Computed values

orthorhombic Al6As3P2Sb (Pmm2) by DFT-PBEsol (remark: doubtful) -> electron effective mass 0.31 m₀
tetragonal Al2GeMgN4 (I-42m) by hybrid DFT (HSE06) (remark: doubtful) -> electron effective mass 0.33 m₀
monoclinic AlAsIn2P2 (Cm) by DFT-PBEsol -> electron effective mass 0.08 m₀
tetragonal AuLiO4Sr2 (P4/mmm) by PBEsol+U+D3(BJ) -> electron effective mass 1.05 m₀